First-principles data

HSE06 gives the point defect C<sub>N</sub> in antiperovskite copper palladium nitride (1 in 8) a substitution energy of 0.69 eV.
PBEsol gives the neutral point defect Ge<sub>Ni</sub> in Ge<sub>2</sub>NiSr (R-3m) (32-atom cell) a near-Fermi-level density of states (DOS, window half-width ≈ 0.4 eV) of 0.329 states/eV per atom.